DFT results

| Compound | Symmetry | System | Functional | Remark | Result |
|---|---|---|---|---|---|
| Al$_{2}$O$_{3}$ (amorphous) on Ga$_{2}$O$_{3}$($\bar{2}$01) (β phase) | - | O atom (bonded to 2 Al at 1.85 to 1.93 Å and 2 Ga at 2.09 to 2.23 Å; 2.7 Å from the defect's centre; 1.2 Å into the amorphous Al2O3 from the interface) at interstitial H (charge +1; 0.1 Å into the amorphous Al2O3 from the interface) in a stack | r2SCAN ΔSCF on HSE06 geometries | atoms' shifts narrowly missed their lab check; one small model of the interface; the glass has partly ordered | ΔBE (O 1s, same atom, with defect minus without) 0.67 eV |
| Si_Hf substitution in the TiN(001)/amorphous HfO$_{2}$/TiN(001) sandwich | - | at interface 1: 3.1 Å into the amorphous HfO$_{2}$ from the electrode's outer plane, 1 N + 5 O neighbours, 8.6×10¹³ cm⁻² | r2SCAN meta-GGA | one site in one model; the defect moves or rebonds away from this site; includes a wider rearrangement of the stack; not checked against measurements | ΔE$_{f}$ at E$_{F}$ = E$_{F}$(electrode), w.r.t. Si and hcp-Hf 2.99 eV |
| a free-standing (100) film of 7 cation layers cut from rock salt (Fm-3m) MgO | - | 3×3 cell, bare, doped with 1 Ba for Mg per 79 Å² cell, dopants in the second cation layer | one-shot HSE06 on r2SCAN+rVV10 orbitals and geometries | not checked against measurements | solution energy (taking up rock-salt BaO and giving off rock-salt MgO) 5.077 eV per Ba |
| gas-phase reaction [IrCl(CO)2]2 → 2 IrCl(CO)2 | - | - | a collision-limit estimate on r2SCAN-D4//PBE0-D3(BJ) | not checked against measurements | maximum possible log10 k∞ at 200 °C, k∞ in s⁻¹ -4.4; maximum possible log10 k∞ at 300 °C, k∞ in s⁻¹ -0.2; maximum possible log10 k∞ at 400 °C, k∞ in s⁻¹ 2.7 |
| reaction Pt(CH3)3(Cp)* + H* → Pt(CH3)2(Cp)* + CH4* on Pt(111) | - | - | harmonic transition-state theory on optB88-vdW//rev-vdW-DF2 | the same calculation in rev-vdW-DF2 missed its lab check on barriers | log10 k$_{fwd}$ (s⁻¹ per site, unit coverages) at 200 °C -0.9; log10 k$_{fwd}$ (s⁻¹ per site, unit coverages) at 300 °C 1.6; log10 k$_{fwd}$ (s⁻¹ per site, unit coverages) at 400 °C 3.3 |
| the aqueous reaction S(O)2(OH)(OOH) + GeH(OH)2(GeH3) → H2SO4 + GeH(OH)2(OGeH3) | - | undissociated molecules at 1 mol/L in pure water, no explicit solvent | r2SCAN-D4/SMD//B3LYP-D4 | checked against only a few measurements | ΔG$_{rxn}$ at 25 °C -382.0 kJ mol⁻¹ |
| C replacing O near the amorphous SiO$_{2}$/amorphous InGaZnO$_{4}$ interface (structural model 2) | - | within non-crystalline InGaZnO$_{4}$, 3.7 Å from interface no. 1 | HISS | one site in one model; shallow levels aren't counted; includes a wider rearrangement of the stack | Fermi-level-independent charge state in the band gap of amorphous InGaZnO$_{4}$ 6 e |
| low-density amorphous InGaZnO$_{4}$ (5.24 g/cm³) | - | Ga atom (bonded to 4 O; 2.89 Å from the defect) at interstitial H (charge +1; as a hydroxyl; nearest metals Zn at 2.4 Å, Zn at 2.4 Å, Zn at 2.7 Å, In at 2.8 Å and Ga at 2.9 Å) | LAK on r2SCAN geometries | such values missed their lab check; a learned potential made the glass; includes a lasting rearrangement of the glass | ⁷¹Ga quadrupole coupling C_Q (eQV_zz/h) 17.5 MHz |
| monoclinic ZrO$_{2}$ | #14 | chlorine substitutional on oxygen adjacent to an yttrium substitutional on zirconium, charge -1, spin 1/2, on the O site with 3 Zr at a mean 2.09 Å, about C1 symmetry, nucleus: Zr with 7 O at 2.06 to 2.29 Å, 3.11 Å from the atom with the most spin | HSE06 hybrid DFT | hardly checked against measurements for such a metal; the orbital term is left out, and may be large; the isotropic part lacks core polarization | ⁹¹Zr dipolar hyperfine term T (A∥ = a$_{iso}$ + 2T) -6.97 MHz |
| alpha-quartz SiO$_{2}$ | #154 | germanium substitutional on silicon adjacent to a tin substitutional on silicon, charge -1, spin 1/2, about C1 symmetry, nucleus: Sn with 4 O at 1.97 to 2.08 Å, part of the defect and with the most spin | HSE06 hybrid DFT | a lower, rearranged state exists; the isotropic part lacks core polarization | tin-119 hyperfine tensor eigenvalue with the smallest absolute value -12903 MHz; intermediate-magnitude principal value of the ¹¹⁹Sn hyperfine tensor -12974 MHz; largest-magnitude ¹¹⁹Sn A-tensor principal component -13458 MHz |
| 4H-SiC | P63mc | H on C's site, 4H polytype, quasi-cubic (k) C site, charge -1, H relaxed off the site, no free-carrier scattering, 1e20 defects/cm³, averaged over directions | HSE06 (partly with r2SCAN force constants) + T-matrix and Boltzmann transport | the same calculation in r2SCAN missed its lab check on dopants that give free carriers; the defect's scattering is probably a little low; from a small supercell, whose images affect the defect strongly; rough, as an atom is too loosely held to be harmonic | lattice thermal conductivity at 300 K with a boundary scattering length of 20 nm 23.5 W m⁻¹ K⁻¹; lattice thermal conductivity at 300 K with a boundary scattering length of 100 nm 44.7 W m⁻¹ K⁻¹; lattice thermal conductivity at 300 K with a boundary scattering length of 1000 nm 61.9 W m⁻¹ K⁻¹ |
| SiH$_{2}$I$_{2}$ adsorbed on the O-precovered (12.9 nm⁻²), Si-terminated (112) surface of tetragonal WSi$_{2}$ | - | periodic surface cell of 1.24 square nanometres | optB88-vdW//rev-vdW-DF2 | the same calculation in rev-vdW-DF2 missed its lab check on clean surfaces; the surface itself rearranges; it may split as it lands; may include a further rebuilding of the surface | ΔE$_{ads}$ (negative for stable adsorption) -0.98 eV |
| amorphous Ga$_{2}$O$_{3}$ | - | Ga atom (with a share of the trapped electrons; neighbours O at 1.90, 1.93 and 1.97 Å; nearest metal Ga at 2.50 Å; 1.87 Å from the defect) at an O vacancy holding one H (charge -1; as H on metal; the missing O was bonded to 3 Ga; nearest metals Ga at 1.7 Å, Ga at 1.9 Å, Ga at 2.1 Å, Ga at 3.1 Å and Ga at 3.3 Å) | r2SCAN meta-GGA | a learned potential made the glass; metals trap two of the electrons; includes a lasting rearrangement of the glass | increase in s-electron count within the atomic sphere relative to the same atom without the defect 0.12 |
| a-In$_{2}$O$_{3}$ | - | reaction In-O + HCl → In-Cl + H-O of one molecule with one In-O bond, one representative scissile bond (2.27 Å), attacked In centre bound to 5 O, leaving-group O bound to 4 In at 89°, 92° and 115° to the scissile bond | PBE0-D3(BJ) on r2SCAN+rVV10 geometries | the same calculation in r2SCAN+rVV10 missed its lab check on reaction energies; a learned potential made the glass; other bonds change too; the search is unsure in glasses with a metal; the molecule falls apart with no barrier | ΔE$_{rxn}$ (vs. free molecule + empty glass, negative = favourable) 0.83 eV |
| a 4-atom Nb cluster on Cu(100) | - | lowest form found, unreacted with the surface | RPBE | the same calculation in r2SCAN+rVV10 missed its lab check | E$_{b}$/n relative to isolated adatoms (positive = attractive) 1.86 eV; binding energy of one atom to the rest of the adsorbed cluster, relative to an isolated adatom (positive if bound) 2.83 eV; energy per atom relative to the bulk metal 1.31 eV; energy released per atom on forming the adsorbed cluster from free gas-phase atoms (positive if exothermic) 5.08 eV; energy required to break up into separate 2- and 2-atom clusters on the surface 2.28 eV |
| amorphous In-Ga oxide (In:Ga = 3:1) | - | O atom (bonded to 2 In and 1 Ga; 3.32 Å from the defect) at an O vacancy with one H 3.6 Å away (charge -1; as H on metal; the missing O was bonded to 3 In and 1 Ga; the metals nearest to the vacant site are Ga at 1.3 Å, In at 1.7 Å, In at 2.6 Å, In at 2.6 Å and In at 3.7 Å) | r2SCAN meta-GGA | such values missed their lab check; a learned potential made the glass; metals trap two of the electrons, and in HSE06 such forms are almost never as stable as charge +1 | ¹⁷O C_Q 4.57 MHz; EFG asymmetry parameter η 0.62 |
| single Co atom adsorbed on clean ZrN(100) | - | - | r2SCAN+rVV10 | the program warned about an electronic state | shortest distance to an N atom at the most stable adsorption site 1.85 Å; vertical adatom height in the most favourable adsorption site, referenced to the clean surface's outermost atom 1.69 Å; Bader charge at the most stable site -0.43 e; magnitude of the Hirshfeld atomic spin population N↑ − N↓ of the adatom at the minimum-energy site 2.39 μ_B |
| zinc blende SiGe | #216 | gallium substitutional on silicon adjacent to hydrogen in an interstitial position, alloy with ordered site occupancy, spin-only moment 1 μ_B at charge state -1, 0 μ_B at charge state -2, higher-energy metastable configuration at charge state -1 | HSE06 + one-dimensional multiphonon theory | one charge is never the lowest (negative U); the pair isn't bound at some charges; depends on the cell's size; other routes probably dominate; such values missed their lab check badly, and real capture can be far faster | electron capture cross-section σ$_{n}$ at 300 K via direct multiphonon emission, defect charge q = -1 before capture 2e-21 cm²; electron capture cross-section σ$_{n}$ at 150 K via direct multiphonon emission, defect charge q = -1 before capture 1.7e-24 cm²; electron capture cross-section σ$_{n}$ at 450 K via direct multiphonon emission, defect charge q = -1 before capture 7.6e-20 cm²; C$_{n}$ (300 K, direct multiphonon capture, defect charge q = -1 before capture) 4.1e-14 cm³/s; apparent activation energy for thermally activated electron capture, from σ$_{n}$(T) near 300 K, capture at charge -1 0.25 eV |
| a-InGaZnO (In:Ga:Zn = 1:3:6) | - | O atom (bonded to 2 Ga and 1 Zn; 2.75 Å from the defect) at an O vacancy holding one H (charge -1; as H on metal; the missing O was bonded to 1 Ga and 3 Zn; nearest metals Zn at 1.5 Å, Ga at 1.7 Å, Zn at 2.0 Å, Zn at 2.3 Å and Ga at 3.4 Å) | LAK on r2SCAN geometries | such values missed their lab check; a learned potential made the glass; metals trap two of the electrons, and in HSE06 such forms are almost never as stable as charge +1 | ¹⁷O C_Q 5.33 MHz |
| zinc blende GaAs | - | zinc substitutional on gallium adjacent to an arsenic vacancy defect, net magnetization 1 μB (q = -1), 0 μB (q = -2) | HSE06 hybrid DFT | one charge is never the lowest (negative U); such energies were too low in their lab check | E$_{abs}$ for electron photoemission to the conduction band from q = -2 (vertical) 0.66 eV; classical (Franck-Condon) emission energy for radiative hole capture at charge -2 0.69 eV |
| hydrogen interstitial in the subsurface region of Mo(100) | - | hydrogen overlayer of 10.1 atoms/nm² (8 per cell), most loosely bound atom at its most stable interstitial site within a depth of 2.15 Å, others left adsorbed | BEEF-vdW on rescaled rev-vdW-DF2 geometries | the same calculation in rev-vdW-DF2 missed its lab check on pure metals | energy referenced to hydrogen adsorbed on the surface 0.91 eV |
| reaction [In(H$_{2}$O)$_{6}$]³⁺ + C$_{3}$H$_{6}$NO$_{2}$⁻ ⇌ [In(C$_{3}$H$_{7}$NO$_{2}$)(OH)(H$_{2}$O)$_{4}$]²⁺ + H$_{2}$O in aqueous solution | - | ligand, in any protonation state: L-alaninate | PBE0-D3(BJ)/SMD//B3LYP-D4 with no outer waters | the same calculation in ωB97M-V/SMD missed its lab check; the method's mean absolute error on like measurements is 10.0 log units | log10 of the complex formation constant at 25 °C 19.3 |
| clean iridium (111) surface | - | ordered monolayer of the carboxylic acid C9H18O2 (R-COOH → RCOO* + ½ H2, R = octyl), 3.93 molecules/nm², 1 per cell | r2SCAN+rVV10 on rev-vdW-DF2 geometries | not checked against measurements; a thicker slab probably binds a little more strongly | ΔE$_{rxn}$ per molecule (vs uncoated surface + gas, negative if favourable) -1.51 eV |
| clean Ru(10$\bar{1}$0) surface after uptake of 4.4 Br atoms/nm² | - | reaction Br(g) → Br(surface), in-plane supercell area: 0.92 nm2 | r2SCAN+rVV10 | this method missed its lab check; r2SCAN+rVV10's magnetism here may be an artefact | mean reaction energy between zero coverage and this coverage -3.92 eV |
| amorphous In-Zn oxide (In:Zn = 1:1) | - | Zn atom (bonded to 4 O; 3.85 Å from the defect) at an O vacancy with one H 2.3 Å away (charge -1; as H on metal; the missing O was bonded to 1 In and 3 Zn; the metals nearest to the vacant site are In at 1.5 Å, Zn at 1.7 Å, Zn at 1.9 Å, Zn at 2.4 Å and Zn at 3.4 Å) | LAK on r2SCAN geometries | such values missed their lab check; a learned potential made the glass; it may ionize in a larger cell; metals trap two of the electrons, and in HSE06 such forms are almost never as stable as charge +1 | ⁶⁷Zn NQCC (C_Q) -19.6 MHz |
| polar orthorhombic HfO$_{2}$ (space group Pca2_1) with 3.12% of the cations replaced by Si and 3.12% by Ti | - | fully relaxed, one Hf$_{30}$SiTiO$_{64}$ SQS, uniform switching through the tetragonal P4_2/nmc structure | r2SCAN+rVV10 | this method missed its lab check; the tetragonal structure is distorted; real films switch at far lower fields | E$_{c}$,int from the path's maximum slope, forward direction 9.7 MV/cm; intrinsic coercive field from the maximum slope of the switching path, backward 13.8 MV/cm |
| the gas-phase protolysis Hf(OH)3Cl + H2O → Hf(OH)4 + HCl | - | - | ωB97M-V//ωB97X-D3(BJ) | this method missed its lab check on activation energies; the saddle lies below the separated products | Δ‡H at 298 K (singlet PES, referenced to separated reactants) 19.5 kJ mol⁻¹ |
| RuCl2(CO)3* → RuCl2(CO)2* + CO* on Al/Ru-terminated RuAl(110) | - | - | rev-vdW-DF2 | this method puts whole depositions too far uphill | ΔE$_{rxn}$ (species adsorbed separately) -0.78 eV |
| amorphous Ga-Zn oxide (Ga:Zn = 5:1) | - | Zn atom (bonded to 4 O; 2.95 Å from the defect) at interstitial H (charge -1; as a hydroxyl; nearest metals Ga at 2.3 Å, Ga at 2.3 Å, Zn at 3.0 Å, Ga at 3.0 Å and Ga at 3.1 Å) | HSE06 on r2SCAN geometries | such values missed their lab check; a learned potential made the glass; the structure isn't a minimum in HSE06; metals trap two of the electrons | ⁶⁷Zn NQCC (C_Q) 23.6 MHz |
| NbAs | #109 | freestanding 2.95 nm (001) film, 20 atomic layers thick, inequivalent surfaces, Nb-terminated top covered by an ordered hydrogen overlayer at 8.3 atoms nm⁻² | r2SCAN meta-GGA | this method missed its lab check on elements' work functions; magnetic here, unlike the bulk, perhaps spuriously; not relaxed again in its lowest spin state | average work function of the top and bottom surfaces 5.20 eV |
| IrSi | #62 | P at a vacancy trap on the Si sublattice, phosphorus with 6 Ir and 2 Si in its coordination shell | r2SCAN+rVV10 on rescaled r2SCAN geometries | not checked against measurements; the lowest interstitial has a host atom off its site, which may take a high barrier to reach; in the undisturbed crystal it would dissolve less, bind to vacancies more strongly and perhaps move faster | binding energy E$_{b}$ between the vacancy and the P interstitial (zero-point vibrations omitted, positive if binding is favourable) 5.33 eV; P–vacancy binding energy (relative to interstitial P, positive for attraction, with r2SCAN ZPE correction) 5.33 eV |
| otherwise H-terminated Si(001)-(2×1) | - | reaction Sb(CH3)3(g) → Sb(CH3)2* + CH3* (dissociative adsorption) at neighbouring atoms of two dimers in one row (bare Si and bare Si), 2.36 nm² simulation cell | transition-state theory on r2SCAN+rVV10 | this method missed its lab check on barriers | log10[k(400 °C)/s⁻¹], starting from the adsorbed state 3.0; log10[k(600 °C)/s⁻¹], starting from the adsorbed state 5.3; log10[k(800 °C)/s⁻¹], starting from the adsorbed state 6.7; log10[k(1000 °C)/s⁻¹], starting from the adsorbed state 7.6 |